First-principles data

Ru substituting for Zn in orthorhombic ZnSiN2 (Pna21) (25% Ru) was studied in r²SCAN (remark: doubtful: differences from other cells or methods may come from unequal k-meshes, smearings or other settings), where its largest spin moment on one atom equals 1.288 μB.
YZn3N3 (P63/mmc, #194) was studied in r2SCAN+D3(BJ)-ATM, where its formation energy equals -0.66 eV per atom.
RuCo4Al5 (P4/mmm) was studied in HSE06, where its calculated band gap equals 0.00 eV.
Within MGGAC, the (110) surface of InBN2 (I-42d, #122) (6.3-Å-thick slab) is found to have an ionization energy of 5.05 eV.
Lu substituting for Ac in AcZnPO (R-3m) (1 in 8) was studied in HSE06, where its calculated widest gap near the Fermi level equals 1.825 eV and its calculated gap between filled and empty levels equals 1.825 eV.
Fe2Co3Pt2 (C2/m, #12) was studied in PBEsol+DMFT, where its largest lasting moment of a d shell in the paramagnet equals 2.103 μB and its largest instantaneous moment of a d shell equals 2.546 μB.
A neutral Ni vacancy (V_Ni) (site 1 of 4) in Mg3HfNi8 (Cm, #8) (36 atoms/cell) was studied in HSE06, where its density of states within about 0.4 eV of the Fermi level equals 0.525 states/eV per atom.
Within GGA-PBEsol, a (110) surface slab of Ba2Pt3 (around 7 angstroms thick, outermost platinum swapped out for silver) is found to have a mean distance to the nearest neighbour of 2.812 Å, a height between the outermost atoms of 6.451 Å and a distance from a replaced site to the nearest atom of the rest of the film of 2.776 Å.
Pt replacing Ni (Pt_Ni) (site 2 of 5) in Co3Ni5Cu2 (P3m1, #156) (Pt doping level: 20%) was studied in HSE06 (remark: doubtful: the cells may be in different spin or electronic states, so their differences needn't come from the stated change), where its spin polarisation near the Fermi level equals -37.01 % and its net spin moment of the cell equals 10.2 μB.
The (100) surface of SrCuGaSi2 (I-4m2) (8.5 Å film) was studied in r2SCAN+SOC (remark: doubtful: it includes the strain energy of another functional's geometry), where its surface energy equals 0.83 J/m².
Within r2SCAN+SOC, a neutral Mo vacancy (V_Mo) in TaMo2CN2 (P-6m2, #187) (24-atom supercell, referenced to the pure elements) (remark: doubtful: it includes the strain energy of another functional's geometry) is found to have a formation energy of 3.36 eV.
Within r²SCAN, a neutral Ge vacancy (V_Ge) (4-fold site) in LaIr2Ge2 (P4/nmm, #129) (30 atoms/cell) is found to have a density of states within about 0.4 eV of the Fermi level of 0.520 states/eV per atom.